DFT results

Crystal	Theory	Stable defect charge q (EF = midgap) [e]
Hf-substitutional Sc in freestanding ML 1T-HfS2	rev-vdW-DF2	-1